First-principles data

Formula & Space group & Method & Result & measured \\
\hline
AcN7P2Si2 & Pmn2_1, No. 31 & HSE06 & calculated least direct gap 5.46 eV; calculated band gap with spin-orbit coupling 5.05 eV & - \\
stillwellite-type BCaO5P & - & r2SCAN & calculated least direct gap 6.22 eV & - \\
GaP & - & HSE06 & calculated least direct gap 2.87 eV & smallest direct gap = 2.78 eV (298 K, at zone centre) \\
In2O6Te & P4_2/mnm, No. 136 & HSE06 & calculated least direct gap 2.53 eV & - \\
Cd2IKO6 & R3, No. 146 & HSE06 & calculated least direct gap 3.03 eV & - \\
LiLuO2 & I4_1/amd, No. 141 & HSE06 & calculated least direct gap 5.86 eV & - \\
CuPbS3Y & Pnma, No. 62 & HSE06 & calculated least direct gap 2.49 eV & - \\
AgBa2IO2 & R-3m, No. 166 & HSE06 & calculated least direct gap 3.87 eV & - \\